La6NSe3S2 (C2/m)
functional: DFT-r2SCAN
energy of formation: -2.19 eV/atom